Crystal  System  Theory  Remark  Result
bare TiN(100)  reaction MoCl5 → MoCl4* + Cl* at a full inhibitor layer of ethanol (bound by EtOH → C2H5O* + ½ H2; 6.7 per nm²), less one molecule per cell,, 1.78 nm² cell  r2SCAN+rVV10  not checked against measurements; a product has no bond to the surface, and might desorb; its electronic state is in doubt  energy of the adsorbed products relative to the separated reactants -2.26 eV
loss of one H atom from adsorbed C2H5 to the surface, forming C2H4* and H*, on Si-terminated TiSi2 (C54) (111)  -  r2SCAN+rVV10//rev-vdW-DF2  not checked against measurements  ΔEr (each adsorbed species calculated separately) 0.37 eV